{"compound": "Ba3Cu2Al2F16", "space_group": "P21", "method": "DFT-r2SCAN", "slope of E_g versus pressure [meV/GPa]": -16.3, "computed volume deformation potential of the band gap a_V [eV]": 1.03, "computed rate of change of the minimum vertical gap with the natural logarithm of volume [eV]": 1.03, "d ln μ/d ln V of the magnetic moment μ": 0.02, "modulus of hydrostatic compression [GPa]": 63.1}
{"compound": "Ba₃BP₃O₁₂", "space_group": "Ibca", "method": "DFT-r2SCAN", "slope of E_g versus pressure [meV/GPa]": 63.1, "computed volume deformation potential of the band gap a_V [eV]": -4.14, "computed rate of change of the minimum vertical gap with the natural logarithm of volume [eV]": -4.11, "modulus of hydrostatic compression [GPa]": 65.6}
{"compound": "rorisite (CaClF)", "space_group": "P4/nmm", "method": "DFT-r2SCAN", "slope of E_g versus pressure [meV/GPa]": -0.7, "computed volume deformation potential of the band gap a_V [eV]": 0.04, "computed rate of change of the minimum vertical gap with the natural logarithm of volume [eV]": 0.06, "modulus of hydrostatic compression [GPa]": 53.8}
{"compound": "Ca11Fe2N10", "space_group": "Cm", "method": "DFT-r2SCAN", "slope of E_g versus pressure [meV/GPa]": -69.4, "computed volume deformation potential of the band gap a_V [eV]": 4.00, "computed rate of change of the minimum vertical gap with the natural logarithm of volume [eV]": 4.00, "d ln μ/d ln V of the magnetic moment μ": 0.24, "modulus of hydrostatic compression [GPa]": 57.6}